Simulation summary

formula, symmetry, system, functional, result
BaSrTi2O6, I4mm, antisite Ba on the Sr sublattice (Ba_Sr), the study of a defect in HSE06 (with r²SCAN's lattice and size correction), E_C − E_D (HSE06) 3.09 eV; HSE06-calculated depth ΔE of the deepest defect level from the closer of E_c and E_v 0.30 eV
Ti3Pd2, P4/mmm, -, r2SCAN, mean atomic volume 15.8 Å^3/atom
In5Bi3, I4/mcm, (100) surface, r²SCAN+rVV10, vacuum work function 4.15 eV
Ti5VRh6, Immm, -, r2SCAN, calculated VBM–CBM gap 0.00 eV